Calculated properties

DFT (PBEsol) run on antipolar o-HfO2 (Pbca) with Ti substituted at 25% of the cation sites, no applied stress, one SQS realization with cell contents Hf24Ti8O64 (remark: not checked against measurements) finished: shortest edge of the pseudocubic cell = 4.914 Å, middle edge of the pseudocubic cell = 4.985 Å, longest edge of the pseudocubic cell = 5.154 Å
DFT (r2SCAN) run on a-InGaZnO4 at a low density of 5.24 g/cm³, O atom (bonded to 2 In, 1 Ga and 1 Zn; 3.82 Å from the defect) at an O vacancy (charge +2; the missing O was bonded to 2 In, 1 Ga and 1 Zn; nearest metals Zn at 1.9 Å, Ga at 2.0 Å, In at 2.3 Å, In at 3.1 Å and In at 3.6 Å) (remark: not checked against measurements; a learned potential made the glass; includes a lasting rearrangement of the glass; without the cell's charged background, about 0.2 eV higher per unit of positive charge; with the core hole its sign may differ) finished: initial-state O 1s binding-energy shift (relative to its element's mean in the defect-free film) = 0.35 eV, initial-state O 1s binding-energy shift (relative to the same atom without the defect) = 0.46 eV
LAK on r2SCAN geometries run on amorphous In-Ga-Zn oxide (In:Ga:Zn = 2:1:1), In atom (bonded to 5 O; 3.65 Å from the defect) at an O vacancy holding one H (charge +1; as H on metal; the missing O was bonded to 1 In and 2 Ga; nearest metals Ga at 1.8 Å, In at 2.0 Å, Ga at 2.7 Å, Zn at 3.2 Å and In at 3.3 Å) (remark: such values missed their lab check, which had only other elements; a learned potential made the glass) finished: quadrupole coupling C_Q of ¹¹⁵In = 261 MHz
LAK with a full core hole on r2SCAN geometries run on amorphous InGaZnO_x (In/Ga/Zn molar ratio 1/1/2), mean spectrum of 8 random O atoms, pristine structure from quench run 4, 1 eV line broadening, absolute energy scale set by the measured peak of ZnO (remark: not checked against measurements; a learned potential made the glass) finished: peak cross-section of the O K-edge absorption (the only peak) = 0.99 Mb
PBE0-D3(BJ)//ωB97X-D3(BJ) run on dissociative electron attachment to gas-phase Zr(OH) giving Zr⁻ + OH (remark: not checked against measurements; an atom's spin-orbit lowering may be too small) finished: thermochemical threshold energy at 0 K = 4.54 eV
CCSD(T)//ωB97X-D3(BJ) run on POCl⁺ formation from gas-phase PO2Cl (e⁻ + PO2Cl → POCl⁺ + O + 2e⁻) (remark: not checked against measurements) finished: thermochemical threshold energy at 0 K = 15.87 eV
r2SCAN ΔSCF run on 4H-SiC in P6_3mc, No. 186, In atom occupying a Si lattice site (InSi), 4H polytype, charge -1, on the Si site with 4 C at 1.89 to 1.90 Å, atom: Si with 4 C at 1.83 to 1.91 Å, 3.1 Å from the defect (remark: such values missed their lab check; the frozen core may make Si's shifts 10 to 20% too large) finished: core-level Si 2p binding-energy shift (relative to the same site in the perfect crystal) = -0.53 eV, core-level Si 2p binding-energy shift (relative to the mean over Si's sites in the perfect crystal) = -0.51 eV, initial-state part of the Si 2p shift (relative to the same site in the perfect crystal) = -0.54 eV, final-state (screening) part of the Si 2p shift (relative to the same site in the perfect crystal) = 0.01 eV
r2SCAN+rVV10 run on bare Ru(0001), tricarbonyl(trimethylenemethane)ruthenium adsorbed on a full inhibitor layer of thiophene (bound by thiophene → C4H4S*; 2.5 per nm²), 1.57 nm² cell (remark: not checked against measurements) finished: molecular adsorption energy (negative if bound) = -0.86 eV
B3LYP-D4/C-PCM with 12 explicit outer waters run on aqueous [MoO3(C2H4NO2)]⁻ ion, trigonal bipyramidal, singlet, ligand bound by 1 O on N and 1 carbonyl O, protonated at amide N; ligand, in any protonation state: acetohydroxamate finished: mean bond length from Mo to the ligand's O on N = 2.045 Å, mean bond length from Mo to the ligand's carbonyl O = 2.244 Å, mean bond length from Mo to oxo = 1.742 Å, number of hydrogen bonds donated to the outer waters = 1, number of hydrogen bonds accepted from the outer waters = 7
r2SCAN+rVV10 run on dimerized Si0.5Ge0.5(100) with OH at the Si end and H at the Ge end of each dimer, on alternating sides of the row, etch step (*Ge)(*GeH)(*Si)Si(OH) + H2O(g) → (*Ge)(*GeH)Si(OH)2 + *SiH (H2O breaking the Si-Si back bond), Si site with initial bond lengths Si–O 1.66 Å, Si–Si 2.36 Å, Si–Ge 2.40 and 2.47 Å, cleavage of the 2.36 Å bond, 1.22 nm² surface cell (remark: one random arrangement of the alloy; so low a frequency is only rough) finished: lower bound on the transition state's imaginary frequency = 193 cm-1
RPBE//rev-vdW-DF2 run on *CH3CHC → *CH2CHC + *H on TaSi2(10-12) (Si-terminated) (remark: not checked against measurements; the surface itself rearranges) finished: reaction energy (each species adsorbed separately) = 0.20 eV
r2SCAN+rVV10 run on charge-compensated Y/Sc co-doped polar orthorhombic Hf0.5Zr0.5O2 (Pca2_1) with Y on 6.25% and Sc on 6.25% of cation sites and vacancies on 3.12% of O sites, no applied stress, one SQS realization with cell contents Hf14Zr14Y2Sc2O62 (remark: the polar phase is strongly distorted) finished: effective coordination number of Y = 7.1, mean bond length of Y = 2.295 Å, effective coordination number of Hf = 6.6, mean bond length of Hf = 2.127 Å, effective coordination number of Zr = 6.5, mean bond length of Zr = 2.146 Å
ωB97M-V/SMD//B3LYP-D4 with 12 explicit outer waters run on [Au(H2O)2]⁺(aq) + C2H8N2(aq) ⇌ [Au(C2H9N2)(OH)]⁺(aq) + H2O, ligand, in any protonation state: ethylenediamine (remark: this method missed its lab check; the method's mean absolute error on like measurements is 1.8 log units; a structure keeps a stray imaginary mode) finished: log10 of the binding constant at 25 °C = 16.0, standard Gibbs energy of reaction at 25 °C = -91.6 kJ/mol
rev-vdW-DF2 run on Al(CH3)2Br* dissociation to Al(CH3)2* + Br* at the (111) surface of molybdenum finished: Al-Br distance in the transition state (breaking bond) = 3.90 Å, magnitude of the transition state's imaginary frequency (rigid slab) = 44 cm-1, net Bader charge on the adsorbate in the transition state = -0.38 e, zero-point correction to the forward barrier = 0.00 eV
DD-r2SCAN run on cubic diamond (C), vacancy–Ge complex (VC–GeC), N↑ − N↓ equivalent to 2 μB at q = 0 and 1 μB at q = -1 (remark: such values missed their lab check) finished: vertical emission energy if radiative (electron capture at charge 0) = 3.47 eV, vertical photoionization energy (electron release from charge -1) = 3.60 eV, vertical emission energy if radiative (hole capture at charge -1) = 1.99 eV, vertical photoionization energy (hole release from charge 0) = 2.11 eV
r2SCAN+rVV10 run on SiO2 in the amorphous state, one Cl2 molecule, solute at rest in its lowest-energy site in one amorphous cell, centred 3.02 Å from the nearest atom of the solute-free host, minimum solute–host separation r(Cl–O) = 2.52 Å (remark: a learned potential made the glass) finished: Bader charge of the molecule = -0.02 e, bond length in the molecule = 1.982 Å, largest displacement of an atom of the glass = 0.13 Å, strain energy of the glass = 0.09 eV